Simulation summary

Within RPBE, the (001) facet of PrGeSi (Imma, orthorhombic) is found to have a RPBE adsorption energy of H of 0.01 eV.
The (011) facet of La5RhSb2 (Pnma, orthorhombic) was studied in RPBE, where its RPBE adsorption energy of H equals -0.91 eV, its OH adsorption energy (RPBE) equals -2.23 eV and its energy of adsorption of H minus that of OH using the Hammer–Hansen–Nørskov revised PBE (RPBE) functional equals 1.33 eV.
The (100) facet of cubic dititanium carbide was studied in RPBE, where its RPBE adsorption energy of H equals -0.88 eV.
Within RPBE, the (10-10) facet of Ti4SiN2 (P63/mmc, hexagonal) (slab: large) is found to have a RPBE adsorption energy of H of -1.176 eV.